Crystal	Symmetry	Case	Theory	Density of states within about 0.2 eV of the Fermi level [states/eV per atom]
Ca4Zn2Al	R-3m	(10-11)-oriented surface, slab thickness = 8.7 Å	HSE06 hybrid DFT	0.569